clean W(110), reaction HfCp(NMe2)3 → C11H22HfN3* + H* (by C-H scission; HfCp(NMe2)3 = (cyclopentadienyl)tris(dimethylamido)hafnium) at a full inhibitor layer of methanesulfonic acid (bound by MeSO3H → CH3SO3* + ½ H2; 6.1 per nm²), less one molecule per cell,, 1.48 nm² cell by r²SCAN+rVV10 (remark: not checked against measurements; the inhibitors move aside, over an unknown barrier) → ΔE_rxn (separated reactants → adsorbed products) 1.23 eV
the reaction SiHCl3* → SiHCl2* + Cl* on Ni/Si-terminated NiSi(111) by RPBE//rev-vdW-DF2 (remark: not checked against measurements) → reaction energy with each species adsorbed separately -1.21 eV
reaction Rh(C2H4)2(acac)* + O* → Rh(CH3C(O)CHC(CH2)O)(C2H4)2* + OH* on Rh(111), acac: acetylacetonate by r²SCAN+rVV10//rev-vdW-DF2 (remark: this method puts whole depositions too far uphill; the slab's lower magnetic state isn't used) → reaction energy with each species adsorbed separately -0.13 eV
amorphous organosilica (SiCOH) with a quarter of its siloxane linkages replaced by Si-CH2-Si (represented by Si32C16O48H32), reaction Si-C + NH3 → Si-NH2 + H-C of one molecule with one Si-C bond, at one 1.85 Å bond picked as typical, with the attacked Si bonded to 2 O and 2 C, and the leaving C to 2 H and 2 Si at angles of 110°, 110° and 111° to the bond by rev-vdW-DF2 on r²SCAN+rVV10 geometries (remark: the same calculation in r2SCAN+rVV10 missed its lab check on reaction energies; the glass is a bond-switching model) → ΔrE relative to the infinitely separated molecule and glass, negative if exoergic 0.40 eV
the reaction CoCl* + H* → Co* + HCl* on Co(0001) by RPBE//rev-vdW-DF2 (remark: this method puts whole depositions too far uphill) → reaction energy with each species adsorbed separately 1.79 eV
SiH2Cl* dissociation to SiH2* + Cl* on Si-terminated PtSi(011) (cell axes ordered b < a < c) by RPBE//rev-vdW-DF2 (remark: not checked against measurements) → reaction energy with each species adsorbed separately -0.14 eV
amorphous Si3N4 with 4.3 NH2 and 4.3 NH per nm², reaction Mo(NMe2)4 → MoC8H24N4* (in which the surface's N-Si bond parts; Mo(NMe2)4 = tetrakis(dimethylamido)molybdenum), 1.16 nm² cell by ωB97M-V//r²SCAN+rVV10 (remark: not checked against measurements; a structure isn't fully relaxed; its edge-sharing tetrahedra may be unusually reactive; one patch of a glass that a learned potential made; other bonds change too; the slab has a lower form) → ΔE_rxn (separated reactants → adsorbed products) -1.42 eV
bare TiN(100), reaction SiMe3(NEt2) → SiMe3* + NEt2* (SiMe3(NEt2) = (diethylamino)trimethylsilane), 1.16 nm² cell by r²SCAN+rVV10 (remark: not checked against measurements) → reaction energy from the separated reactants to the adsorbed products, with the surface annealed -0.37 eV
clean Ru(0001), reaction Cu(acac)2 → Cu(acac)* + acac* (dissociative adsorption), 1.01 nm² cell by RPBE//r²SCAN+rVV10 (remark: not checked against measurements) → reaction energy relative to the separated reactants 0.54 eV
hydrogenated a-SiC containing 42 atom % H (Si40C44H60 supercell), reaction Si-CH3 + H2O → Si-OH + CH4 of one molecule with one Si-CH3 bond, at one 1.89 Å bond picked as typical, with the attacked Si bonded to 4 C, and the leaving C to 3 H and 1 Si at angles of 104°, 109° and 122° to the bond by PBE0-D3(BJ) on r²SCAN+rVV10 geometries (remark: the same calculation in r2SCAN+rVV10 missed its lab check on reaction energies; the glass is a bond-switching model) → reaction energy E_rxn (w.r.t. the isolated molecule and bare glass, by-product outgassed, negative if downhill) -1.19 eV
otherwise clean Si(001)-2×1 with its in-plane lattice constant strained by +1.5%, reaction SiH2* → SiH* + H* (decomposition of an adsorbed fragment; the group's H moves to a surface Si atom that is bonded to its site) bridging neighbouring atoms of two dimers in one row (Si and Si), 2.44 nm² cell by HSE06-D3(BJ)//r²SCAN+rVV10 (remark: not checked against measurements; a bare dimer is flat rather than buckled in some state; a state with two lone dangling bonds may have a lower, spin-polarized form; on this stretched face a flat dimer may be lower) → reaction energy ΔE 0.16 eV
the reaction BF* → B* + F* on Mo(321) by RPBE//rev-vdW-DF2 (remark: not checked against measurements) → reaction energy with each species adsorbed separately -0.44 eV
BHOC(CF3)(CHC(CF3)(O))* → hfac* + BH* on Ir(111), hfac: hexafluoroacetylacetonate by r²SCAN+rVV10//rev-vdW-DF2 (remark: not checked against measurements) → reaction energy with each species adsorbed separately 0.02 eV
decomposition of Si2H6* to SiH3SiH2* + H* over silicon-terminated C54 TiSi2(111) with additional preadsorbed silicon (8.8 atoms/nm²), 1.36 nm² cell by optB88-vdW//rev-vdW-DF2 (remark: not checked against measurements) → reaction energy with each species adsorbed separately -0.55 eV
SiF2* → SiF* + F* on the Si-terminated NiSi2(111) surface by optB88-vdW//rev-vdW-DF2 (remark: not checked against measurements) → reaction energy with each species adsorbed separately 0.00 eV
otherwise clean Si(001)-(2×1) with one Ge substituent in the nearest equivalent top site unbonded to the site, reaction PH2* → PH* + H* (decomposition of an adsorbed fragment; the group's H moves to a surface Si atom that is two bonds from its site, and its P atom bonds to a surface Ge atom that is two bonds from its site) at the two atoms of one dimer (Si-PH2 and Si-H), 2.36 nm² cell by r²SCAN+rVV10 (remark: not checked against measurements; a bare dimer is flat rather than buckled in some state; its electronic state is in doubt) → reaction energy ΔE -0.09 eV